Calculated properties

PBEsol run on hexagonal PrAuSi (P63mc) finished: volumetric mass density = 9.525 g cm⁻³, nearest-neighbor distance averaged over all atoms = 2.699 angstrom, lattice parameter along the a axis = 4.306 angstrom, cell length c = 7.946 angstrom, average distance from the Si site to its 3 nearest neighbors = 2.495 angstrom
r2SCAN run on MgScNi4 (F-43m) finished: volumetric mass density = 6.463 g cm⁻³, nearest-neighbor distance averaged over all atoms = 2.528 angstrom, lattice parameter along the a axis = 6.786 angstrom, average distance from the Sc site to its 16 nearest neighbors = 2.846 angstrom
HSE06 run on triclinic Li2V2Se5S (P1) finished: volumetric mass density = 3.503 g cm⁻³, nearest-neighbor distance averaged over all atoms = 2.263 angstrom, lattice parameter along the a axis = 6.712 angstrom, b lattice parameter = 6.688 angstrom, cell length c = 6.971 angstrom, average distance between each Se atom and its closest neighbour = 2.267 angstrom
r2SCAN run on trigonal CsLiCdF6 (P312) finished: volumetric mass density = 3.718 g cm⁻³, nearest-neighbor distance averaged over all atoms = 2.118 angstrom, lattice parameter along the a axis = 5.371 angstrom